Task: estimate the CCSD(T)//ωB97X-D3(BJ) result for the gas-phase dissociative ionization e⁻ + GeH3(iBu) → GeH2(iBu) + H⁺ + 2 e⁻ (remark: not checked against measurements).
Answer: thermodynamic threshold energy at 0 K 17.21 eV